Computed values

DFT-LDA gives SnFBr (space group P21/m) a theoretical band gap of 2.33 eV. DFT (PBEsol) gives a sodium-on-lead substitution in β-PbO (site fraction 1/16) (remark: doubtful: it includes the strain energy of another functional's geometry) a substitution energy of 0.66 eV. hybrid DFT (HSE06) gives a (010)-oriented surface of orthorhombic MnBiS2Cl (space group Pnma) (film thickness 7.7 Å) (remark: not the ground state) a theoretical band gap of 2.60 eV. rev-vdW-DF2 gives hexagonal HfN (space group P63/mmc) a density of states within about 0.2 eV of the Fermi level of 0.260 states/eV per atom.